First-principles data

compound & symmetry & case & theory & remark & result \\
\hline
TiPt3 & Cmmm & Zr substituting for Ti, under -0.5% of biaxial strain in the (110) plane, 25% Zr & DFT (PBE) & - & density of states within about 0.4 eV of the Fermi level 0.438 states/eV per atom \\
trigonal ordered Sn$_{0.375}$Si$_{0.125}$Ge$_{0.5}$ & P3m1, no. 156 & neutral point defect v$_{\mathrm{Ge}}$ (site 2 of 4), 32 atoms/cell & r²SCAN+rVV10 & - & density of states within about 0.4 eV of the Fermi level 0.194 states/eV per atom \\
monoclinic Hf$_2$TiN$_3$ & C2/m, no. 12 & - & DFT-LDA & - & density of states within about 0.4 eV of the Fermi level 0.376 states/eV per atom \\
trigonal MoSi$_4$C$_5$ & P3m1, no. 156 & point defect B$_{\mathrm{Si}}$ (site 4 of 4), sublattice concentration 1/16 & DFT (PBEsol) & - & density of states within about 0.4 eV of the Fermi level 0.200 states/eV per atom \\
Be2YNbSi2 & P-3m1 & neutral Be-on-Si antisite, 24-atom cell & DFT (PBEsol) & - & density of states within about 0.4 eV of the Fermi level 0.293 states/eV per atom \\
R8 Ge & - & point defect Al$_{\mathrm{Ge}}$ (site 1 of 2), sublattice concentration 1/32 & optB86b-vdW & - & density of states within about 0.4 eV of the Fermi level 0.155 states/eV per atom \\
A15 Mo$_3$Os & - & point defect Fe$_{\mathrm{Os}}$, sublattice concentration 1/8 & DFT (PBEsol) & - & density of states within about 0.4 eV of the Fermi level 0.957 states/eV per atom; spin polarisation near the Fermi level 1.62 %; net spin moment of the cell 2.111 μB; largest spin moment on one atom 1.892 μB \\
trigonal ordered Si$_{0.5}$Sn$_{0.5}$ & P3m1, no. 156 & point defect As$_{\mathrm{Sn}}$ (site 4 of 6), sublattice concentration 1/18 & DFT (PBEsol) & doubtful & density of states within about 0.4 eV of the Fermi level 0.192 states/eV per atom \\
CrCo2Si & Fm-3m & - & DFT-LDA & - & density of states within about 0.4 eV of the Fermi level 0.885 states/eV per atom; spin polarisation near the Fermi level 46.05 %; largest spin moment on one atom 1.967 μB \\
WMoGeSi3 & P4mm & - & PW91 & - & density of states within about 0.4 eV of the Fermi level 0.140 states/eV per atom \\
orthorhombic TiNbGe$_2$ & Amm2, no. 38 & - & DFT (PBEsol) & - & density of states within about 0.4 eV of the Fermi level 0.597 states/eV per atom \\
nickeline (NiAs) & P6$_3$/mmc, no. 194 & (11$\bar{2}$0)-oriented surface, 5.4 Å slab & DFT (PBEsol) & - & density of states within about 0.4 eV of the Fermi level 0.639 states/eV per atom \\
cubic PdSbSe & P2$_1$3, no. 198 & - & AM05 & - & density of states within about 0.4 eV of the Fermi level 0.395 states/eV per atom \\
rhombohedral Si$_2$CGe & R3m, no. 160 & - & DFT (PBEsol) & - & density of states within about 0.4 eV of the Fermi level 0.211 states/eV per atom \\
hexagonal TiO & P$\bar{6}$2m, no. 189 & point defect Zr$_{\mathrm{Ti}}$ (6-fold site), sublattice concentration 1/18 & DFT (PBE) & - & density of states within about 0.4 eV of the Fermi level 0.205 states/eV per atom \\
orthorhombic MgAl$_2$ & Cmcm, no. 63 & neutral point defect v$_{\mathrm{Mg}}$, 36 atoms/cell & DFT (r2SCAN) & - & density of states within about 0.4 eV of the Fermi level 0.412 states/eV per atom \\